{"formula": "ScZnGaGe", "sg": "Pmmm", "xc": "r2SCAN", "width of hyperbolic range [eV]": 0.00, "mean interband ε2 from 800 to 2500 nm": 33}
{"formula": "BaPtGa4", "sg": "Pmma", "xc": "r2SCAN", "width of hyperbolic range [eV]": 0.00, "mean interband ε2 from 800 to 2500 nm": 31}
{"formula": "YAu2Al3", "sg": "P6/mmm", "xc": "r2SCAN", "width of hyperbolic range [eV]": 0.00, "mean interband ε2 from 800 to 2500 nm": 35}
{"formula": "Mg5CuAu4", "sg": "P4/mmm", "xc": "r2SCAN", "width of hyperbolic range [eV]": 0.00, "mean interband ε2 from 800 to 2500 nm": 25}
{"formula": "Nb2MoRh", "sg": "P4/mmm", "xc": "r2SCAN", "width of hyperbolic range [eV]": 0.00, "mean interband ε2 from 800 to 2500 nm": 47}
{"formula": "Zn8Ga", "sg": "I4/mmm", "xc": "r2SCAN", "width of hyperbolic range [eV]": 0.00, "mean interband ε2 from 800 to 2500 nm": 34}
{"formula": "Mg4In3Al", "sg": "P4/mmm", "xc": "r2SCAN", "width of hyperbolic range [eV]": 0.00, "mean interband ε2 from 800 to 2500 nm": 40}
{"formula": "Mo3Fe", "sg": "Cmmm", "xc": "r2SCAN", "width of hyperbolic range [eV]": 0.00, "mean interband ε2 from 800 to 2500 nm": 56}
{"formula": "Y2Sc", "sg": "I4/mmm", "xc": "r2SCAN", "width of hyperbolic range [eV]": 0.00, "mean interband ε2 from 800 to 2500 nm": 25}
{"formula": "CaMgPtIn", "sg": "Amm2", "xc": "r2SCAN", "width of hyperbolic range [eV]": 0.00, "mean interband ε2 from 800 to 2500 nm": 42}
{"formula": "YPb2", "sg": "Cmcm", "xc": "r2SCAN", "width of hyperbolic range [eV]": 0.00, "mean interband ε2 from 800 to 2500 nm": 41}
{"formula": "LaYW2C3", "sg": "Cm", "xc": "r2SCAN", "width of hyperbolic range [eV]": 0.00, "mean interband ε2 from 800 to 2500 nm": 33}